a-InGaZnO4 model prepared by cooling at 3 K/ps, Ga atom (bonded to 4 O at 1.84 to 1.91 Å), defect-free, melt-quenched sample 8
functional: LAK on r²SCAN geometries
remark: such values missed their lab check; a learned potential made the glass
NQCC C_Q for Ga-71: -20.7 MHz